First-principles data

At the r2SCAN+rVV10 level, individual Hf atom on a free-standing graphene membrane with one C vacancy, its 3 undercoordinated neighbours replaced by N (at the transition state for crossing the sheet) (remark: the spin state depends on the k-mesh) shows a local magnetic moment on the Hf atom from Hirshfeld partitioning of 0.71 Bohr magnetons and a net spin moment of 0.98 Bohr magnetons.